As measured, SrBi2Ta2O9 (Cmc21) has a band gap of 3.94 eV (photoconductivity). As measured, SrBi2Ta2O9 (orthorhombic layered perovskite, Cmc21) has a density of 8.785 g/cm³ (theoretical density from lattice constants). strontium bismuth tantalate (I4/mmm) was studied in HSE06, where its theoretical smallest direct gap equals 4.02 eV, its ρ equals 8.94 g/cm3 and its signed distance to the hull of all other phases (positive above) equals 29 meV per atom.

AgHgInS₃ (C222₁) was studied in r2SCAN+rVV10, where its theoretical smallest direct gap equals 1.04 eV.